First-principles data

CsHg2AuBr8 in P-1 | r2SCAN+rVV10 | heat of formation -0.66 eV/atom
CaGe2Br6 in C2/m | r2SCAN+rVV10 | heat of formation -1.13 eV/atom
Sc4Ni2PdIn in R-3m | r²SCAN | heat of formation -0.54 eV/atom
ordered LaRuGe0.5Si0.5 in P4mm | r²SCAN | heat of formation -0.79 eV/atom
LaMn2Ni3 in P6/mmm | r²SCAN | heat of formation -0.24 eV/atom
In10SnS14 in Pm | r²SCAN | heat of formation -0.71 eV/atom
Rb2KTl3Br6 in C2/m | r2SCAN+rVV10 | heat of formation -1.45 eV/atom
Ba2YPuO6 in I4/m | r2SCAN+U | heat of formation -3.41 eV/atom
C6H6AgNO3S in P21/c | r2SCAN+rVV10 | heat of formation -0.34 eV/atom
ZrRhAl in P-62m | r²SCAN | heat of formation -0.92 eV/atom
Cs3HgH5 in I4/mcm | r²SCAN | heat of formation -0.23 eV/atom
BaSrAl in Cmcm | r²SCAN | heat of formation -0.12 eV/atom
Sr3Ag11 in Immm | r²SCAN | heat of formation -0.19 eV/atom
HfZrCu2Ga2 in P-6m2 | r²SCAN | heat of formation -0.49 eV/atom
Sr3SnN in Cmmm | r2SCAN+rVV10 | heat of formation -0.81 eV/atom
K2(HCO3)F·H2O in P2_1/m | r²SCAN | heat of formation -1.71 eV/atom
MgAu10 in C2/m | r²SCAN | heat of formation -0.15 eV/atom
Ti2Fe3Al in P6_3/mmc | r²SCAN | heat of formation -0.31 eV/atom
La4PtN2Te2 in C2/m | r2SCAN+rVV10 | heat of formation -1.68 eV/atom
Cs2PuI2Br4 in I4/mmm | r2SCAN+rVV10 | heat of formation -1.74 eV/atom
AgCoSe4 in P2/m | r²SCAN | heat of formation -0.16 eV/atom
Rb3YNp2Te6 in C2/m | r2SCAN+rVV10 | heat of formation -1.51 eV/atom
Na2AgMnBr6 in P1 | r2SCAN+U+rVV10 | heat of formation -1.15 eV/atom
Ni2AuSe3 in P-3m1 | r²SCAN | heat of formation -0.24 eV/atom